Computed values

- freestanding (001)-oriented monoclinic Hf0.5Zr0.5O2 (P21/c) thin film with a thickness of 6 cation layers, alternating Hf/Zr layers, 2 substitution(s) of 2 F for one O per 27 Å² cell on each side: r²SCAN+rVV10 (remark: not checked against measurements) average bond length of surface F bonded to 1 cation 1.89 Å, average Bader charge of surface F bonded to 1 cation -0.66 e, mean d(M–F_2c) at the surface 2.09 Å, average Bader charge of surface F_2c -0.74 e, mean d(M–O_3c) at the surface 2.09 Å, average Bader charge of surface O_3c -1.30 e